orthorhombic AlHf3N [Cmcm, No. 63], dilute solid solution of copper | r2SCAN (remark: it replaces Al) | heat of solution at saturation: 0.26 eV | change of volume: -2.6 Å³ per solute atom
orthorhombic Pd2Si3Y3 [Cmcm, No. 63], dilute solid solution of iron | r2SCAN (remark: it replaces Pd) | heat of solution at saturation: 0.19 eV | change of volume: -2.7 Å³ per solute atom | solute moment: 2.5 μB
hexagonal tungsten carbide [P-6m2, No. 187], dilute solid solution of manganese | r2SCAN (remark: it replaces W) | heat of solution at saturation: 1.38 eV | change of volume: -4.2 Å³ per solute atom
orthorhombic B2NiTa [Pnma, No. 62], dilute solid solution of iridium | r2SCAN (remark: it replaces Ni) | heat of solution at saturation: 0.90 eV | change of volume: 6.1 Å³ per solute atom
NiPd2Te2 [Ibam], dilute Cu solute | r2SCAN (remark: it replaces Pd) | heat of solution at saturation: 0.45 eV | change of volume: -0.3 Å³ per solute atom
Pd8Te [I4/mmm], dilute Mg solute | r2SCAN (remark: it replaces Te) | heat of solution at saturation: -0.11 eV | change of volume: -4.9 Å³ per solute atom
orthorhombic molybdenum digermanide, dilute Ge-site B (BGe) | r2SCAN | heat of solution at saturation: 1.74 eV | change of volume: -9.4 Å³ per solute atom
monoclinic Ni3Sn4 [C2/m, No. 12], dilute solid solution of yttrium | r2SCAN (remark: it replaces Sn) | heat of solution at saturation: 0.94 eV | change of volume: 6.2 Å³ per solute atom
tetragonal Cr3NPd [P-4m2, No. 115], dilute solid solution of silicon | r2SCAN (remark: it replaces Pd) | heat of solution at saturation: 1.16 eV | change of volume: -2.0 Å³ per solute atom
Ti3InN [Pm-3m], dilute Ca solute | r2SCAN (remark: it replaces Ti) | heat of solution at saturation: 1.76 eV | change of volume: 9.9 Å³ per solute atom
D023-Ga3Zr, dilute solid solution of aluminum | r2SCAN (remark: it replaces Ga) | heat of solution at saturation: 0.01 eV | change of volume: -0.4 Å³ per solute atom
tetragonal tungsten disilicide [I4/mmm, No. 139], dilute Si-site B (BSi) | r2SCAN | heat of solution at saturation: 1.57 eV | change of volume: -5.2 Å³ per solute atom
cubic Cu6O8Y [Fm-3m, No. 225], dilute solid solution of rhodium | r2SCAN (remark: it replaces Y) | heat of solution at saturation: 0.46 eV | change of volume: -10.5 Å³ per solute atom | solute moment: -0.3 μB
tetragonal NiPt3 [P4/mmm, No. 123], dilute solid solution of copper | r2SCAN (remark: it replaces Pt) | heat of solution at saturation: 0.22 eV | change of volume: -3.0 Å³ per solute atom
orthorhombic TaB (tantalum monoboride) [Cmcm, No. 63], dilute B-site O (OB) | r2SCAN | heat of solution at saturation: 3.15 eV | change of volume: 2.8 Å³ per solute atom
rutile-type iridium dioxide, dilute solid solution of tungsten | r2SCAN (remark: it replaces Ir) | heat of solution at saturation: 1.41 eV | change of volume: 2.6 Å³ per solute atom